tetragonal Ga4 Ge2 La1 Rh1 (space group P4/mmm, tetragonal) / DFT-r2SCAN / n(Ga 4s) per atom summed over filled states 1.1 / centre of gravity of the occupied Ga 4s states with respect to the Fermi energy -6.63 eV / n(Ga 4p) per atom summed over filled states 1.9 / centre of gravity of the occupied Ga 4p states with respect to the Fermi energy -3.95 eV / n(Ge 4s) per atom summed over filled states 1.3 / centre of gravity of the occupied Ge 4s states with respect to the Fermi energy -9.08 eV